Computed values

When SrIrP (P213) (r2SCAN structure) is calculated with GGA-PBEsol, the mean Fermi velocity vF is 4.82 ×10⁵ m/s.
We ran HSE on Ta₅Sb₄ (No. 87) (r2SCAN structure) and found that its mean Fermi velocity vF is 4.93 ×10⁵ m/s.
When LuNiGa₄ (No. 63) (r2SCAN structure, axes a < c < b) is calculated with GGA-PBEsol, the mean Fermi velocity vF is 7.26 ×10⁵ m/s.
When V2B3 (Cmcm) (r2SCAN structure, axes c < a < b) is calculated with HSE, the mean Fermi velocity vF is 5.26 ×10⁵ m/s.
We ran r²SCAN on B1 lanthanum monoselenide (r2SCAN structure) (remark: without dispersion, so weakly bound layers or chains may lie too far apart) and found that its mean Fermi velocity vF is 7.47 ×10⁵ m/s.
When TaNiP (No. 62) (r2SCAN structure, axes b < a < c) is calculated with HSE, the mean Fermi velocity vF is 6.02 ×10⁵ m/s.
When MnP-type platinum monogermanide (No. 62) (r2SCAN structure, axes b < a < c) is calculated with LAK, the mean Fermi velocity vF is 8.02 ×10⁵ m/s.
We ran LAK on pentatungsten trisilicide (No. 140) (r2SCAN structure) and found that its mean Fermi velocity vF is 4.45 ×10⁵ m/s.
We ran GGA-PBEsol on Ca₂Cu₆P₅ (No. 139) (r2SCAN structure) and found that its mean Fermi velocity vF is 6.03 ×10⁵ m/s.
We ran r²SCAN on Pt₂CuAl (No. 123) (r2SCAN structure) and found that its mean Fermi velocity vF is 7.81 ×10⁵ m/s.
We ran GGA-PBEsol on Ni₅Ga₃ (No. 65) (r2SCAN structure, axes c < a < b) and found that its mean Fermi velocity vF is 4.23 ×10⁵ m/s.
When Mg₄Rh₇As₆ (No. 229) (r2SCAN structure) is calculated with GGA-PBEsol, the mean Fermi velocity vF is 3.74 ×10⁵ m/s.